DFT results

Compound  Symmetry  Method  Remark  ΔE_mix vs. Amm2 Mg4La2PtLi and Amm2 In4La2PtLi [meV/atom]
MgIn7La4Pt2Li2  P1, triclinic  MACE-MPA-0 (machine-learned potential)  doubtful: the cell and its end members may not have kept one structure  -14.85
Mg3InLa2PtLi  Cm, monoclinic  PBEsol  doubtful: the cell and its end members may not have kept one structure  -11.96